1. gaseous ReO2(NMe2), name: (dimethylamido)dioxorhenium: CCSD(T)//ωB97X-D3(BJ) (remark: not checked against measurements) vertical ionisation energy (VIE) 8.38 eV, adiabatic ionization potential 8.34 eV, vertical EA 0.47 eV, adiabatic electron affinity (EA_a) 1.26 eV, vertical detachment energy of the anion 2.39 eV
2. gaseous Sn(OMe), name: methoxotin: r2SCAN-D4//ωB97X-D3(BJ) (remark: not checked against measurements) vertical ionisation energy (VIE) 6.81 eV, adiabatic ionization potential 6.48 eV, vertical EA 0.91 eV, adiabatic electron affinity (EA_a) 1.06 eV, vertical detachment energy of the anion 1.13 eV
3. gaseous TiCl4(PMe3), name: tetrachloro(trimethylphosphine)titanium: PBE0-D3(BJ)//ωB97X-D3(BJ) (remark: not checked against measurements) vertical ionisation energy (VIE) 8.98 eV, adiabatic ionization potential 8.16 eV, vertical EA 2.01 eV, adiabatic electron affinity (EA_a) 2.49 eV, vertical detachment energy of the anion 2.84 eV
4. gaseous AlH3(NCMe), name: (acetonitrile)trihydridoaluminium: PBE0-D3(BJ)//ωB97X-D3(BJ) (remark: not checked against measurements) vertical ionisation energy (VIE) 9.42 eV, adiabatic ionization potential 8.32 eV, adiabatic electron affinity (EA_a) 0.60 eV, vertical detachment energy of the anion 2.06 eV
5. gaseous SiH2(NCO), name: dihydrido(isocyanato)silicon: CCSD(T)//ωB97X-D3(BJ) (remark: not checked against measurements) vertical ionisation energy (VIE) 8.55 eV, adiabatic ionization potential 7.56 eV, vertical EA 1.25 eV, adiabatic electron affinity (EA_a) 1.93 eV, vertical detachment energy of the anion 2.57 eV
6. gaseous AlH(NMe3), name: hydrido(trimethylamine)aluminium: CCSD(T)//ωB97X-D3(BJ) (remark: not checked against measurements) vertical ionisation energy (VIE) 6.61 eV, adiabatic ionization potential 6.26 eV
7. gaseous VMe2, name: dimethylvanadium: B2GP-PLYP-D3(BJ)//ωB97X-D3(BJ) (remark: not checked against measurements; spin-contaminated) vertical ionisation energy (VIE) 7.56 eV
8. gaseous Rh(CO)3, name: tricarbonylrhodium: r2SCAN-D4//ωB97X-D3(BJ) (remark: not checked against measurements) vertical ionisation energy (VIE) 8.07 eV, adiabatic ionization potential 7.72 eV, vertical EA 1.81 eV, adiabatic electron affinity (EA_a) 2.52 eV, vertical detachment energy of the anion 3.18 eV
9. gaseous HO2, name: hydroperoxyl radical: B2GP-PLYP-D3(BJ)//ωB97X-D3(BJ) (remark: not checked against measurements) vertical ionisation energy (VIE) 11.48 eV, vertical EA 0.43 eV, vertical detachment energy of the anion 1.38 eV
10. gaseous RhCp(NCMe), name: (acetonitrile)(cyclopentadienyl)rhodium: r2SCAN-D4//ωB97X-D3(BJ) (remark: not checked against measurements) vertical ionisation energy (VIE) 5.91 eV, adiabatic ionization potential 5.65 eV, adiabatic electron affinity (EA_a) 0.73 eV, vertical detachment energy of the anion 1.33 eV
11. gaseous RuF(CO)2, name: dicarbonylfluororuthenium: PBE0-D3(BJ)//ωB97X-D3(BJ) (remark: not checked against measurements) vertical ionisation energy (VIE) 9.85 eV, vertical EA 2.24 eV, adiabatic electron affinity (EA_a) 2.46 eV, vertical detachment energy of the anion 2.63 eV
12. gaseous Bi(SiH3)2, name: bis(silyl)bismuth: r2SCAN-D4//ωB97X-D3(BJ) (remark: not checked against measurements) vertical ionisation energy (VIE) 7.81 eV, adiabatic ionization potential 7.61 eV, vertical EA 1.70 eV, adiabatic electron affinity (EA_a) 1.87 eV, vertical detachment energy of the anion 1.98 eV
13. gaseous Rh(Me-amd)(C2H4), name: (N,N'-dimethylacetamidinato)(ethylene)rhodium: r2SCAN-D4//ωB97X-D3(BJ) (remark: not checked against measurements) vertical ionisation energy (VIE) 6.53 eV, adiabatic ionization potential 6.28 eV, adiabatic electron affinity (EA_a) 0.73 eV, vertical detachment energy of the anion 1.37 eV
14. gaseous Zr(OH), name: hydroxozirconium: CCSD(T)//ωB97X-D3(BJ) (remark: not checked against measurements) vertical ionisation energy (VIE) 6.37 eV, adiabatic ionization potential 6.35 eV, vertical EA 0.31 eV, adiabatic electron affinity (EA_a) 0.43 eV
15. gaseous LaCl3(NH3), name: amminetrichlorolanthanum: PBE0-D3(BJ)//ωB97X-D3(BJ) (remark: not checked against measurements) vertical ionisation energy (VIE) 10.20 eV, adiabatic ionization potential 9.58 eV, vertical EA 0.48 eV, adiabatic electron affinity (EA_a) 0.74 eV, vertical detachment energy of the anion 1.26 eV
16. gaseous GaH2(NEtMe), name: (ethylmethylamido)dihydridogallium: ωB97M-V//ωB97X-D3(BJ) vertical ionisation energy (VIE) 8.21 eV